Calculated properties

With r2SCAN, we obtain for NaCa2RuO6 (#14) a local magnetic moment on Ru of 0.54 Bohr magnetons.
Calculations on NiMnI4 (#166) with r2SCAN+U+rVV10 yield a local magnetic moment on Ni of -1.53 Bohr magnetons and a local magnetic moment on Mn of 4.61 Bohr magnetons.
Calculations on Cs2P (#2) with r2SCAN+rVV10 yield a local magnetic moment on P of 0.10 Bohr magnetons.
Calculations on K3AgPu2S6 (#12) with r2SCAN+rVV10 yield a local magnetic moment on Ag of -0.04 Bohr magnetons and a local magnetic moment on Pu of 4.05 Bohr magnetons.
With r2SCAN, we obtain for MoCo10B3 (#225) a local magnetic moment on Mo of -0.12 Bohr magnetons and a local magnetic moment on B of -0.08 Bohr magnetons.
Calculations on Ce2AlVO6 (P21/c) with r2SCAN+U yield a local magnetic moment on Ce of 0.95 Bohr magnetons and a local magnetic moment on V of 1.50 Bohr magnetons.
Calculations on LiGdCl4 (#88) with r2SCAN yield a local magnetic moment on Gd of 6.97 Bohr magnetons.
Calculations on Rb4Ce3USe8 (#166) with r2SCAN+rVV10 yield a local magnetic moment on Ce of 1.03 Bohr magnetons and a local magnetic moment on U of 2.70 Bohr magnetons.
Calculations on Li7PuO6 (#146) with r2SCAN yield a local magnetic moment on Pu of 2.73 Bohr magnetons.
With r2SCAN, we obtain for TaCoNi4 (#191) a local magnetic moment on Ta of -0.16 Bohr magnetons, a local magnetic moment on Co of 1.21 Bohr magnetons and a local magnetic moment on Ni of 0.13 Bohr magnetons.
With r2SCAN, we obtain for FeNi2Ir (#59) a local magnetic moment on Fe of 3.17 Bohr magnetons, a local magnetic moment on Ni of 0.85 Bohr magnetons and a local magnetic moment on Ir of 0.78 Bohr magnetons.
Calculations on Ba2PuO6 (#12) with r2SCAN yield a local magnetic moment on Pu of 1.17 Bohr magnetons.
Calculations on Fe4RhAu (#216) with r2SCAN yield a local magnetic moment on Fe of 2.88 Bohr magnetons, a local magnetic moment on Rh of 0.80 Bohr magnetons and a local magnetic moment on Au of 0.11 Bohr magnetons.
With r2SCAN, we obtain for Ag6MnGeS8 (#216) a local magnetic moment on Ag of -0.07 Bohr magnetons and a local magnetic moment on Mn of 2.61 Bohr magnetons.
Calculations on KNiInF6 (#163) with r2SCAN+U yield a local magnetic moment on Ni of 1.75 Bohr magnetons.
With r2SCAN, we obtain for MnSb3 (#62) a local magnetic moment on Mn of 3.86 Bohr magnetons.